{"compound": "monoclinic C1 Hf1 N1 Si1", "space_group": "Cm, No. 8", "method": "r2SCAN meta-GGA", "mean distance from the Si site to its 6 nearest neighbours [Å]": 2.208}
{"compound": "monoclinic Hf1 O8 Si3", "space_group": "P2/m, No. 10", "method": "GGA-PBEsol", "mean distance from the Si site to its 6 nearest neighbours [Å]": 1.812}